First-principles data

ZrC in Fm-3m, Fe migration by the interstitial mechanism
functional: r²SCAN
Bader charge of Fe (at the transition state): 0.17 e
magnetic moment of Fe (at the transition state): 1.82 μB
relaxation volume (at the transition state): 17.4 Å³
shortest Fe-C distance (at the transition state): 1.84 Å
shortest Fe-Zr distance (at the transition state): 2.15 Å

interstitial metal atom, Fe, in a-SiN:H with hydrogen concentration of 20 at.%, charge 0, mean over cells
functional: r²SCAN
remark: the glass is a bond-switching model; the guest binds to a flaw of the glass in some cells
Bader charge of Fe (at the start of migration): 1.02 e
net spin moment (at the start of migration): 3.5 μB
distance from Fe to its nearest atom (at the start of migration): 1.77 Å
strain energy of the glass (at the start of migration): 3.71 eV

IrO2 in P42/mnm, Fe migration by the interstitial mechanism
functional: r²SCAN
Bader charge of Fe (in the lowest state): 1.44 e
magnetic moment of Fe (in the lowest state): 3.49 μB
relaxation volume (in the lowest state): 11.7 Å³
shortest Fe-O distance (in the lowest state): 1.94 Å
shortest Fe-Ir distance (in the lowest state): 2.49 Å